Calculated properties

Crystal	Symmetry	Case	Theory	Remark	Result	observed
AgInSeTe	R3m	-	r²SCAN	-	density of states within about 0.4 eV of the Fermi level 0.252 states/eV per atom	-
Co2Pt3Cu7	Cmmm, #65	-	EAM (force field)	-	transverse speed of sound in a polycrystal 1.979 km/s; elastic Debye temperature 290.4 K	-
Ca4Cu	Cc, #9	Zn-for-Cu substitution, substituted fraction x = 1/6	HSE	-	density of states within about 0.4 eV of the Fermi level 0.750 states/eV per atom	-
AgAu3Sb4Te4	Cm, #8	-	GGA-PBEsol	-	volume 26.1 Å³/atom	-
Ca3MgO4	Pmmm, #47	neutral missing O atom (site 3 of 3), 32-atom cell, μ_i = μ_i(pure element)	GGA-PBEsol	-	formation energy 6.50 eV	-
2H-WTe2	-	Se-for-W substitution, Se doping level: 25%	HSE	-	theoretical gap between filled and empty levels 0.000 eV	-
BiSb3S2Se4	Pm, #6	-	r2SCAN+D3(BJ)+SOC	-	volume 27.1 Å³/atom	-
D1a WNi4	-	-	r²SCAN	-	lattice constant a 5.685 Å; lattice constant c 3.514 Å; density 12.24 g/cm³; mean distance to the nearest neighbour 2.509 Å; mean distance from W to its 12 nearest neighbours 2.526 Å	a = 5.73 Å (tI10)
Sb4As2Se3	C2/m	-	GGA-PBEsol	-	lattice constant a 13.64 Å; lattice constant b 3.992 Å; lattice constant c 10.19 Å; density 6.053 g/cm³; mean distance to the nearest neighbour 2.764 Å; β of the conventional cell 120.2 °	-
Fe2CoGe	F-43m	Mo substituting for Ge, 1 in 8	r2SCAN+rVV10	doubtful: it includes the strain energy of another functional's geometry	substitution energy 0.81 eV	-
BeCdSn2As4	I-4, #82	-	GGA-PBEsol	-	volume 24.7 Å³/atom	-
Mn2Au3Al	P4mm, #99	-	r²SCAN	-	theoretical band gap 0.00 eV	-